Computed values

Ba2SrTiSn2O9 (P-3m1)
functional: SevenNet-l3i5 (machine-learned potential)
remark: doubtful: the cell and its end members may not have kept one structure
energy of mixing from Ba3TiSn2O9 and Sr3TiSn2O9 in the P-3m1 structure: 2.568 meV/atom